With harmonic transition-state theory on RPBE//rev-vdW-DF2, we obtain for the surface reaction RhO(CH2CHCH2)_ads → RhO_ads + CH2CHCH2_ads over Rh(111) a log10(kf/s⁻¹) at 200 °C of 2.5, a log10(kf/s⁻¹) at 300 °C of 4.2, a log10(kf/s⁻¹) at 400 °C of 5.4 and a common logarithm of the rate constant of the back reaction in s⁻¹ per site, at 300 °C and unit coverages of 10.3. Calculations on the CCCHCCHO* + O* → CCCHCCO* + OH* step on the (111) surface of Cu with harmonic transition-state theory on optB88-vdW//rev-vdW-DF2 (remark: the same calculation in rev-vdW-DF2 missed its lab check on barriers) yield a log10 of the forward rate constant in s⁻¹ at 200 °C, per site at unit coverages of 1.2, a log10 of the forward rate constant in s⁻¹ at 300 °C, per site at unit coverages of 3.4, a log10 of the forward rate constant in s⁻¹ at 400 °C, per site at unit coverages of 5.0 and a common logarithm of the rate constant of the back reaction in s⁻¹ per site, at 300 °C and unit coverages of 1.9.